- a-SiO₂ surface covered with fluorine at 4.1 atoms/nm², bis(ethylbenzene)molybdenum adsorbed, in-plane cell area 1.45 nm²: r2SCAN+rVV10 (remark: one patch of a glass that a learned potential made; the slab has a lower form) change in the cell's dipole moment on adsorption (positive if its positive end points outward) 0.10 e Å, zero-point correction to the adsorption energy 0.02 eV
- TiN(111), with a full layer of F in the places of the next N, tetrakis(dimethylamido)hafnium adsorbed, 0.93 nm² cell: r2SCAN+rVV10 change in the cell's dipole moment on adsorption (positive if its positive end points outward) 0.05 e Å, change in work function on adsorption -0.10 eV, zero-point correction to the adsorption energy 0.04 eV, harmonic entropy of adsorption (250 °C, 1 bar) -229 J/(mol K)
- a-HfO₂ surface covered with fluorine at 6.7 atoms/nm², MoO2Cl2 adsorbed, in-plane cell area 1.19 nm²: r2SCAN+rVV10 (remark: includes a rearrangement of the surface; one patch of a glass that a learned potential made; the slab has a lower form) change in the cell's dipole moment on adsorption (positive if its positive end points outward) -0.53 e Å, zero-point correction to the adsorption energy 0.04 eV, harmonic entropy of adsorption (250 °C, 1 bar) -191 J/(mol K)
- amorphous WO₃ slab with a surface OH density of 4.1 per nm², modeling the native oxide on tungsten, H2O adsorbed on a full inhibitor layer of trimethoxy(propyl)silane (bound by Si(nPr)(OMe)3 + H* → SiC5H13O2* + CH4O; 2.0 per nm²), in-plane cell area 1.46 nm²: r2SCAN+rVV10 (remark: one patch of a glass that a learned potential made) change in the cell's dipole moment on adsorption (positive if its positive end points outward) -0.16 e Å, zero-point correction to the adsorption energy 0.08 eV, harmonic entropy of adsorption (250 °C, 1 bar) -121 J/(mol K)
- bare molybdenum(110), H2O adsorbed on a full inhibitor layer of pyridine (bound by pyridine → C5H4N* + ½ H2; 4.6 per nm²), in-plane cell area 1.54 nm²: r2SCAN+rVV10 change in the cell's dipole moment on adsorption (positive if its positive end points outward) -0.20 e Å, change in work function on adsorption 0.24 eV, zero-point correction to the adsorption energy 0.06 eV
- a-Al₂O₃ (7.2 OH/nm²) bearing O-MoO₂Br* from O-H* + MoO₂Br₂ → O-MoO₂Br* + HBr, H2 adsorbed, in-plane cell area 1.11 nm²: r2SCAN+rVV10 (remark: one patch of a glass that a learned potential made; the slab has a lower form) change in the cell's dipole moment on adsorption (positive if its positive end points outward) 0.01 e Å, zero-point correction to the adsorption energy 0.07 eV, harmonic entropy of adsorption (250 °C, 1 bar) -80 J/(mol K)
- amorphous MoO₃ with 4.1 OH·nm⁻² representing the native oxide on molybdenum, following the surface reaction O-H* + MoO₂Br₂ → O-MoO₂Br* + HBr, H2 adsorbed, in-plane cell area 1.46 nm²: r2SCAN+rVV10 (remark: one patch of a glass that a learned potential made; the precursor's own reaction is doubtful) change in the cell's dipole moment on adsorption (positive if its positive end points outward) 0.00 e Å, zero-point correction to the adsorption energy 0.04 eV, harmonic entropy of adsorption (250 °C, 1 bar) -59 J/(mol K)
- bare Pt(111), H2 adsorbed on a full inhibitor layer of pyridine (bound by pyridine → C5H4N* + ½ H2; 4.2 per nm²), 1.67 nm² cell: r2SCAN+rVV10 change in the cell's dipole moment on adsorption (positive if its positive end points outward) -0.01 e Å, change in work function on adsorption 0.01 eV, zero-point correction to the adsorption energy 0.05 eV, harmonic entropy of adsorption (250 °C, 1 bar) -68 J/(mol K)
- bare C54 TiSi₂(001) surface, H2 adsorbed on a full inhibitor layer of butanethiol (bound by BuSH → C4H9S* + H*; 5.1 per nm²), in-plane cell area 1.57 nm²: r2SCAN+rVV10 (remark: the slab has a lower form) change in the cell's dipole moment on adsorption (positive if its positive end points outward) 0.00 e Å, change in work function on adsorption -0.01 eV, zero-point correction to the adsorption energy 0.02 eV, harmonic entropy of adsorption (250 °C, 1 bar) -53 J/(mol K)
- clean distorted cubic-phase TaN(100), tricarbonyl(2,3-dimethylbutadiene)ruthenium adsorbed, in-plane cell area 1.54 nm²: r2SCAN+rVV10 (remark: includes a rearrangement of the surface; its electronic state is in doubt; the adsorbed molecule has a nearly broken bond; the ideal slab's distortion is peculiar to this cell) change in the cell's dipole moment on adsorption (positive if its positive end points outward) -0.48 e Å, change in work function on adsorption 0.46 eV, zero-point correction to the adsorption energy -0.05 eV, harmonic entropy of adsorption (250 °C, 1 bar) -248 J/(mol K)
- 2×1 reconstruction of the Si₀.₅Ge₀.₅ (100) surface terminated with one hydrogen per dimerized atom, tetrakis(ethylmethylamido)hafnium adsorbed, in-plane cell area 1.22 nm²: r2SCAN+rVV10 (remark: crowded by its periodic images; one random arrangement of the alloy) change in the cell's dipole moment on adsorption (positive if its positive end points outward) 0.16 e Å, zero-point correction to the adsorption energy 0.01 eV, harmonic entropy of adsorption (250 °C, 1 bar) -222 J/(mol K)
- ZnO(0001) (wurtzite, hydroxylated, bridging OH 5.6/nm²), Mo(CO)6 adsorbed, in-plane cell area 1.08 nm²: r2SCAN+rVV10 (remark: the polar slab has an unscreened field) change in the cell's dipole moment on adsorption (positive if its positive end points outward) -0.14 e Å, zero-point correction to the adsorption energy 0.01 eV, harmonic entropy of adsorption (250 °C, 1 bar) -171 J/(mol K)